Computed values

r2SCAN run on tetragonal CaYNiGa₃ (P4̄m2, #115) finished: net spin moment = 0.00 μ_B/atom
r2SCAN+rVV10 run on CsTb5S8 (C2/m) (remark: 4f moments left out) finished: net spin moment = 0.00 μ_B/atom
PBEsol run on HfZr2TiC2N2 (Cmmm) finished: net spin moment = 0.00 μ_B/atom
HSE06 run on hexagonal RbScO₂ (P6₃/mmc, #194) finished: net spin moment = 0.00 μ_B/atom
r2SCAN run on monoclinic ScHfTi₂N₄ (C2/m, #12) finished: net spin moment = 0.00 μ_B/atom
r2SCAN run on cubic Sc₂NiIr (Fm3̄m, #225) finished: net spin moment = 0.00 μ_B/atom
r2SCAN run on Fe2SbTe3 (P21) finished: net spin moment = 0.00 μ_B/atom
r2SCAN+rVV10 run on ZrW2N4 (Pnnm) finished: net spin moment = 0.00 μ_B/atom
r2SCAN+rVV10 run on monoclinic KBeAlTe₃ (C2/c, #15) finished: net spin moment = 0.00 μ_B/atom
HSE06 run on cubic perovskite barium metatitanate finished: net spin moment = 0.00 μ_B/atom
r2SCAN run on Ni34Zn12N11 (Cmmm) finished: net spin moment = 0.00 μ_B/atom
r2SCAN+D4 run on trigonal YCuTe₂ (P3̄m1, #164) finished: net spin moment = 0.00 μ_B/atom
r2SCAN+rVV10 run on orthorhombic ordered Cd₀.₅Zn₀.₅Te (Pna2₁, #33) finished: net spin moment = 0.00 μ_B/atom
r2SCAN run on trigonal La₄IrCu₂Si₃HCl (P3m1, #156) (remark: the magnetic order is undecided) finished: net spin moment = 0.05 μ_B/atom
HSEsol run on orthorhombic Ga₂S₃ (digallium trisulfide) (Cmc2₁, #36) finished: net spin moment = 0.00 μ_B/atom
r2SCAN run on orthorhombic Ti₂V₃CrB₂C₄ (Amm2, #38) finished: net spin moment = 0.00 μ_B/atom
r2SCAN run on AgZn2InS4 (I-4) finished: net spin moment = 0.00 μ_B/atom
r2SCAN run on monoclinic La₂Ti₃O₉ (C2/m, #12) finished: net spin moment = 0.00 μ_B/atom
PBE0 run on α-aluminum(III) oxide (R3̄c, #167) finished: net spin moment = 0.00 μ_B/atom
r2SCAN run on monoclinic Ag₂HgGeSe₂S₂ (Pc, #7) finished: net spin moment = 0.00 μ_B/atom
r2SCAN run on KNa2CuGe3Si (Pmn21) finished: net spin moment = 0.00 μ_B/atom
r2SCAN+rVV10 run on trigonal Sc₅GeTa₁₈S₃₆ (P312, #149) finished: net spin moment = 0.00 μ_B/atom
r2SCAN+rVV10 run on monoclinic KVTeO₅ (P2₁/c, #14) finished: net spin moment = 0.00 μ_B/atom
r2SCAN run on orthorhombic Zn(NH₂)F (Pmm2, #25) finished: net spin moment = 0.00 μ_B/atom
r2SCAN run on rhombohedral Ca₃CuGa₂P₃S (R3m, #160) finished: net spin moment = 0.00 μ_B/atom
r2SCAN run on rhombohedral NaVN₂ (R32, #155) finished: net spin moment = 0.00 μ_B/atom
r2SCAN run on monoclinic Dy₁₅H₄O₁₅F₁₁ (Cm, #8) (remark: 4f moments left out) finished: net spin moment = 0.00 μ_B/atom
r2SCAN+rVV10 run on cubic KIn₃Te₅ (P2₁3, #198) finished: net spin moment = 0.00 μ_B/atom
r2SCAN run on hexagonal HfW₂C₃ (P6₃/mmc, #194) finished: net spin moment = 0.00 μ_B/atom
r2SCAN run on 3R-silver aluminium oxide finished: net spin moment = 0.00 μ_B/atom
r2SCAN run on orthorhombic Ti₆AlC₄ (Cmcm, #63) finished: net spin moment = 0.00 μ_B/atom
r2SCAN run on orthorhombic Nb₆Ga₅Ge₂Si₅ (Pmma, #51) finished: net spin moment = 0.00 μ_B/atom